DFT results

HISS run on orthorhombic TaNb2W4Mo (Pmmm), Nb-site vanadium, 1 in 8 finished: average DOS within approximately ±0.4 eV of the Fermi level = 0.455 states/eV per atom
BEEF-vdW run on Ag2Ga2SSe3 (C2) (remark: doubtful: it includes the strain energy of another functional's geometry) finished: formation energy = -0.47 eV/atom
HSE run on monoclinic distrontium silicate (010) (P2_1/m), 14.2 Å film finished: electron affinity (EA) = 1.51 eV
r²SCAN run on Mn3Rh2Pt (P-3m1), (10-10) surface, 7.4 Å film finished: average DOS within approximately ±0.2 eV of the Fermi level = 0.563 states/eV per atom, spin polarization near EF = 42.98 %, highest spin magnetic moment among all atomic sites = 4.335 Bohr magnetons